- Rb2CdFCl3 in Immm: DFT-LDA mh* (harmonic average over directions) 0.925 m₀
- RbCsAg2Au2P2 in C2, No. 5: TM mh* (harmonic average over directions) 0.242 m₀, mixing energy relative to RbCsAu4P2 and RbCsAg4P2 in the I-4m2 structure -9.064 meV atom⁻¹
- CsRbH2I4 in I422, No. 97: WC mh* (harmonic average over directions) 0.881 m₀, modulus of rigidity (Hill average) 4.81 GPa, Young's modulus (Voigt–Reuss–Hill average) 12.28 GPa, elastic stiffness coefficient c11 16.48 GPa, elastic stiffness coefficient c12 8.94 GPa
- Li5PS in P4/mmm: r2SCAN meta-GGA mh* (harmonic average over directions) 0.455 m₀
- Zn2Si2PSb3 in C2: r2SCAN meta-GGA mh* (harmonic average over directions) 0.159 m₀
- Cu2ZnSiS2Te2 in C2: vdW-DF-cx mh* (harmonic average over directions) 0.439 m₀
- SrH4O2Br2 in C2/m: HSEsol (remark: doubtful) mh* (harmonic average over directions) 2.119 m₀
- Sr2AlVO6 in Fm-3m: LDA+U (remark: doubtful) mh* (harmonic average over directions) 1.062 m₀
- PbCdSSe in P3m1, No. 156: TM mh* (harmonic average over directions) 0.803 m₀
- Cs3RbAuI2Cl in Pm, No. 6: r2SCAN meta-GGA (remark: doubtful) mh* (harmonic average over directions) 1.661 m₀
- Al3PAsSb in Cm, No. 8: optPBE-vdW (remark: doubtful) mh* (harmonic average over directions) 0.425 m₀
- ZrGe2C3 in Imm2, No. 44: r2SCAN meta-GGA mh* (harmonic average over directions) 0.659 m₀
- Rb2AgAlI6 in Fm-3m, No. 225: mTASK (remark: doubtful) mh* (harmonic average over directions) 0.467 m₀
- CsZnP in P6_3/mmc, No. 194: GGA-PBEsol mh* (harmonic average over directions) 0.191 m₀, modulus of rigidity (Hill average) 26.42 GPa, Young's modulus (Voigt–Reuss–Hill average) 64.67 GPa, elastic stiffness coefficient c11 100.8 GPa, elastic stiffness coefficient c12 29.61 GPa
- Cs3KRb2Au3I3 in Cm, No. 8: r²SCAN+D3(BJ) (remark: doubtful) mh* (harmonic average over directions) 7.353 m₀
- BaNb2O6 in C2/m: optB88-vdW (remark: doubtful) mh* (harmonic average over directions) 1.377 m₀
- LuHOSe in P2_1/m, No. 11: r2SCAN meta-GGA (remark: doubtful) mh* (harmonic average over directions) 0.765 m₀
- SrSnN2 in I-42d: PBEsol+D3(BJ) mh* (harmonic average over directions) 0.569 m₀
- Ca4PbTe5 in I4/mmm, No. 139: r2SCAN meta-GGA mh* (harmonic average over directions) 0.184 m₀
- Cd3Mg3S2Se4 in P3m1, No. 156: vdW-DF3-opt1 mh* (harmonic average over directions) 0.450 m₀
- K4Na4SOSe2 in I4mm: TM (remark: doubtful: the cell isn't fully relaxed) mh* (harmonic average over directions) 1.957 m₀
- LiNbRhGa in F-43m, No. 216: MS1 mh* (harmonic average over directions) 0.279 m₀
- B4PAsSb2 in Amm2, No. 38: mBJ mh* (harmonic average over directions) 0.257 m₀
- Sc3In2GaN6 in P3m1, No. 156: rev-vdW-DF2 mh* (harmonic average over directions) 0.679 m₀
- SrLaPS in R3m, No. 160: r2SCAN meta-GGA mh* (harmonic average over directions) 0.738 m₀
- BaSrIn4O8 in Pm, No. 6: HISS+SOC mh* (harmonic average over directions) 1.398 m₀
- CsNaMg2SbAs in Imm2, No. 44: optPBE-vdW mh* (harmonic average over directions) 0.545 m₀, mixing energy relative to CsNaMg2Sb2 and CsNaMg2As2 in the P4mm structure 6.310 meV atom⁻¹
- Li2CdBr4 in P-42m: TASK mh* (harmonic average over directions) 1.556 m₀
- Rb3Ag3Sb2 in R-3m, No. 166: r2SCAN meta-GGA mh* (harmonic average over directions) 0.704 m₀, highest phonon frequency at q = 0 for the cell used in the calculation 196.6 cm⁻¹
- ScAgSe2 in P-42_1m, No. 113: r2SCAN meta-GGA mh* (harmonic average over directions) 0.485 m₀, modulus of rigidity (Hill average) 29.93 GPa, Young's modulus (Voigt–Reuss–Hill average) 77.90 GPa, elastic stiffness coefficient c11 98.11 GPa, elastic stiffness coefficient c12 44.71 GPa
- MgInNO in Pmc2_1, No. 26: TASK (remark: doubtful) mh* (harmonic average over directions) 1.573 m₀
- LiAlI4 in I-4: GGA-PBEsol mh* (harmonic average over directions) 1.239 m₀, modulus of rigidity (Hill average) 3.41 GPa, Young's modulus (Voigt–Reuss–Hill average) 8.59 GPa, elastic stiffness coefficient c11 8.97 GPa, elastic stiffness coefficient c12 2.13 GPa